Simulation summary

| Formula | Symmetry | Case | Theory | Result |
|---|---|---|---|---|
| YScTaNbO8 | P2, No. 3 | uniaxial [100] strain of +2% | PBEsol | computed energy band gap 3.58 eV |
| delta-Al3Ni2 | - | [1-100], [11-20] shear strain component = +4.5% | r²SCAN-L | density of states N(E) averaged over approximately EF ± 0.2 eV 0.256 states/eV per atom |
| Cr3Ge | Pm-3n, No. 223 | uniaxial [111] strain of -1% | PBEsol+DMFT | largest long-lived d-shell local moment in the paramagnetic state 0.170 μB; max. instantaneous d moment 1.953 μB; quasi-particle mass in units of the bare band mass 1.281 |
| Ta5W2 | C2/m, No. 12 | - | PBEsol | mean atomic volume 17.0 Å^3/atom |